Within DFT-r2SCAN, Ca2Mn2N3 [C2/m] is found to have a n(Mn 3d) per atom summed over filled states of 5.4, an occupied Mn 3d band centre relative to EF of -3.03 eV, a n(N 2p) per atom summed over filled states of 4.5 and an occupied N 2p band centre relative to EF of -3.82 eV. Within r²SCAN+rVV10, Rb3LiU2Se6 [C2/m] is found to have a nearest-neighbour U–Se distance of 2.84 Å, a nearest-neighbour Li–Se distance of 2.94 Å and a nearest-neighbour Rb–Se distance of 3.37 Å. Within DFT-r2SCAN, Ta2Co3Ga [P63/mmc] is found to have an abs. cross section per particle volume (small sphere in water, 400–700 nm) of 13 μm²/μm³ and an abs. cross section per particle volume (small sphere in water, 700–1350 nm) of 3.9 μm²/μm³. Within DFT-r2SCAN, Mg2RhGeSi [C2/m] is found to have a density of states at the Fermi level of 0.26 per eV per atom. Within r²SCAN with spin–orbit coupling, C₂H₈AuClN₄S₂ [No. 15] is found to have a spin-splitting energy ΔE (VB) of 0.00 meV, a valence-band spin-splitting coefficient α of 0.00 eV Å, a conduction-band spin splitting of 0.00 meV and a conduction band spin splitting parameter αc of 0.00 eV Å. Ca₁₁AlSb₉ [No. 45] was studied in r²SCAN+rVV10 shifted to the HSE06 gap, where its calculated onset–gap separation (E_onset − E_gap) equals 0.20 eV, its direct absorption onset at α = 10 μm⁻¹ equals 1.91 eV, its α at 589 nm (direct transitions only) equals 21 per μm and its limiting efficiency of a 0.5-micrometre-thick solar cell based on the direct absorption spectrum equals 26.5 %. The 237Np Mössbauer spectrum of RbNp₂Br₁₁ [No. 72] was studied in DFT-r2SCAN, where its Np isomer shift relative to NpAl₂ equals -17 mm/s. Within DFT-HSE06, C₁₀H₁₆O [No. 4] is found to have a calculated smallest direct gap of 5.46 eV and a calculated band gap in the presence of spin-orbit coupling of 5.42 eV. ZrP₂S₆ [No. 84] was studied in DFT-r2SCAN, where its second-order elastic constant C11 equals 45.5 GPa, its second-order elastic constant C12 equals 2.1 GPa, its second-order elastic constant C13 equals 15.0 GPa, its second-order elastic constant C33 equals 95.6 GPa, its second-order elastic constant C44 equals 14.3 GPa and its second-order elastic constant C66 equals 5.4 GPa. Within DFT-r2SCAN, Mn6Co5Ga [Cmmm] is found to have a bulk modulus K of 152 GPa. Within r²SCAN+rVV10, C₁₃H₁₆Br₂Zr [No. 2] is found to have a V/N of 10.7 Å3/atom. Within DFT-r2SCAN, Na₃US₄ [No. 65] is found to have a ⟨q_Bader⟩(Na) of 0.86 e, a ⟨q_Bader⟩(U) of 2.18 e and a ⟨q_Bader⟩(S) of -1.19 e. Sc₆Au₅Ga [No. 65] was studied in DFT-r2SCAN, where its Im ε_inter at ħω = 0.5 eV equals 89, its Im ε_inter at ħω = 0.75 eV equals 43, its Im ε_inter at ħω = 1 eV equals 18, its Im ε_inter at ħω = 1.25 eV equals 13, its Im ε_inter at ħω = 1.5 eV equals 11 and its Im ε_inter at ħω = 2 eV equals 9.2. RhZnSn [No. 129] was studied in DFT-r2SCAN, where its reflectance dip wavelength equals 550 nm and its reflectance at the local minimum of the reflection spectrum equals 32 %. BaSr3Zn8 [P3m1] was studied in DFT-r2SCAN, where its Drude plasma frequency equals 3.61 eV, its √⟨v_F²⟩ equals 4.70 ×10⁵ m/s, its resistivity–mean free path product (ρλ) equals 19.2 ×10⁻¹⁶ Ω m², its smallest principal plasma frequency equals 3.10 eV, its maximum Drude plasma frequency equals 3.84 eV and its ρ0λ along the best axis equals 17.9 ×10⁻¹⁶ Ω m². Within DFT-r2SCAN, V₄AuGaN₂ [No. 187] is found to have an Im ε_inter at ħω = 3 eV of 14 and an Im ε_inter at ħω = 5 eV of 11.